1. non-crystalline InGaZnO₄ formed by cooling at 270 kelvin per picosecond, O atom (bonded to 1 In and 3 Zn; 3.28 Å from the defect) at an O vacancy holding two H (charge +2; as one H on metal and a hydroxyl; the missing O was bonded to 2 In and 1 Ga; nearest metals Ga at 1.8 Å, In at 2.4 Å, Zn at 2.9 Å, In at 3.0 Å and In at 3.7 Å): HSE06 on r2SCAN geometries (remark: such values missed their lab check; a learned potential made the glass) oxygen-17 quadrupolar coupling C_Q -3.18 MHz